Simulation summary

We ran HISS on a near-interface N dangling bond back-bonded to two Si for Si3N4 on polar GaN faces (2.4 Å into the amorphous Si3N4 from interface 2, the N face, (000-1), of GaN against Si3N4, total charge 0, reaction: N-H + H′2 → N-H′ + HH′) (remark: one path at one site in one model; an end point may not be fully relaxed; more than one step, with one saddle converged; not checked against measurements) and found that its energy of the transition state relative to the final state is 1.22 eV.